InGaZnO<sub>4</sub> in a low-density amorphous state at 5.24 g/cm³, O atom (bonded to 1 In and 2 Ga; 3.03 Å from the defect) at interstitial H (charge +1; as a hydroxyl; nearest metals Ga at 2.4 Å, Zn at 2.5 Å, Ga at 2.7 Å, Ga at 3.4 Å and Zn at 3.5 Å) by LAK on r2SCAN geometries (remark: such values missed their lab check; a learned potential made the glass; the sign means little, as η is near 1) → NQCC C_Q for ¹⁷O -3.25 MHz